Computed values

| compound | symmetry | functional | arithmetic mean of the phonon frequencies [cm^-1] | equivalent Debye temperature for the first phonon frequency moment [K] | widest phononic band gap [cm^-1] | zero-point energy [meV/atom] | specific heat at constant volume at 298 K [J g⁻¹ K⁻¹] |
|---|---|---|---|---|---|---|---|
| SnMoO₂ (tin molybdenum oxide) | P2/c | r²SCAN+U+rVV10 | 287 | 551 | 68 | 53.5 | 0.334 |